O vacancy decorated with 2 Cl atoms near the amorphous Al₂O₃/amorphous InGaZnO₄ interface, 0.2 Å into the amorphous InGaZnO4 from interface 1 by HSE06 hybrid DFT (remark: one site in one model; not checked against measurements) -> binding energy (positive if bound) relative to 2 free Cl atoms (charge +1 before and after) 3.30 eV, binding energy (positive if bound) relative to 2 free Cl atoms (charge 0 before and after) 4.36 eV